{"compound": "monoclinic HfO2", "space_group": "P21/c", "system": "Sc on Hf's site next to W on Hf's site", "method": "r2SCAN", "pairing energy (Sc_Hf′ + W_Hf^•• ⇌ (Sc_Hf-W_Hf)^•, positive if bound) [eV]": 0.55, "pairing energy (Sc_Hf′ + W_Hf^• ⇌ (Sc_Hf-W_Hf)^×, positive if bound) [eV]": 0.31, "pairing energy (Sc_Hf′ + W_Hf^× ⇌ (Sc_Hf-W_Hf)′, positive if bound) [eV]": 0.07, "pairing energy (Sc_Hf′ + W_Hf′ ⇌ (Sc_Hf-W_Hf)′′, positive if bound) [eV]": -0.13}
{"compound": "NbTe2", "space_group": "R3m, no. 160", "method": "r²SCAN+rVV10", "monolayer electron affinity [eV]": 5.10, "single-layer total magnetization [μB per formula unit]": 1, "layer height h from lowest to highest nucleus [Å]": 3.66, "monolayer strain on release from the crystal [%]": 0.0, "stacking period per layer in the parent crystal [Å]": 6.95, "closest interlayer contact distance [Å]": 3.95}